First-principles data

Crystal & Space group & Case & Theory & Remark & Result & lab value \\
\hline
monoclinic WAs$_2$ & No. 12 & biaxial ε$_∥$ = +1.2%, (010) plane & HSE06 & - & cell volume per atom 17.0 Å3/atom & - \\
WMoRhRu & Pmmm & - & HSE06 & - & cell volume per atom 14.4 Å3/atom & - \\
trigonal BaLaSi$_2$Ge$_2$ & No. 164 & - & HSE06 & doubtful: it includes the strain energy of another functional's geometry & E$_f$ -0.54 eV atom⁻¹ & - \\
RhPt3Zn4 & P4/mmm & - & r²SCAN & - & cell volume per atom 13.9 Å3/atom & - \\
tetragonal ordered Mg$_{0.2}$Zn$_{0.8}$O & No. 139 & biaxial ε$_∥$ = +1.5%, (100) plane & rMS-RPBEl & - & calculated energy gap 1.24 eV & Mg0.2Zn0.8O (alloy, wurtzite, P63mc): optical gap = 3.75 eV (film, 300 K, nominal composition, Mg fraction 0.1725 by EDX, Tauc plot of absorption) \\
trigonal Be$_3$Hg$_2$ZnS$_6$ & No. 156 & - & GGA-PBEsol & - & hole effective mass m$_h$* harmonically averaged over directions 0.441 mₑ; modulus of rigidity (Hill average) 29.87 GPa; E$_{VRH}$ 79.09 GPa; C$_{11}$ 106.9 GPa; C$_{12}$ 48.09 GPa & - \\
tetragonal LiSbAs$_2$ & No. 122 & - & GGA-PBEsol & - & CBM effective mass 0.45 mₑ & - \\
triclinic CdHgC$_4$N$_4$Se$_3$S & No. 1 & - & r²SCAN & - & calculated energy gap 2.63 eV & - \\